Calculated properties

crystal; case; method; result
RuCp2 adsorbed on Si(100)-(2×1), with one OH and one H on each dimer, and every OH on the same side of the row; molecular adsorbate, areal density 0.85 nm⁻²; r2SCAN+rVV10; "adsorption-induced deformation energy of the surface 0.20 eV; distortion energy of the adsorbate, E_dist,ads 0.04 eV; adsorbate-surface interaction energy E_int at the adsorbed geometry -1.08 eV; change in nonlocal dispersion energy on adsorption -0.44 eV"
atomic O adsorbed on bare α-Al2O3(1-102); coverage 0.82 per nm²; r2SCAN+rVV10; "adsorption-induced deformation energy of the surface 1.28 eV; adsorbate-surface interaction energy E_int at the adsorbed geometry -3.07 eV; change in nonlocal dispersion energy on adsorption -0.08 eV; change in zero-point energy upon adsorption 0.09 eV; top harmonic vibrational wavenumber of the adsorbate 876 cm^-1"